DFT results

PBEsol predicts that CuAgGaAlO4 (space group I-4) has a density of states within about 0.4 eV of the Fermi level of 0.551 states/eV per atom and a highest zone-centre vibration of the computed cell of 732.7 cm⁻¹.
PBEsol predicts that K2SeI4 (space group I4/mmm) (shear strain of +1.12% between the [001] and [110] directions) has a calculated band gap of 1.36 eV.
SOGGA gives CdHg2S3 (space group Cc) (remark: doubtful: it includes the strain energy of another functional's geometry) a formation energy of -0.30 eV/atom.
HSE03 gives Zr3GaC (space group Pm-3m) a bulk modulus of 146 GPa.